Q: What does PBE force theorem, mean field give for HfFe5 in F-43m (transition: Curie)?
A: The mean-field Curie temperature by the force theorem is 1779 K.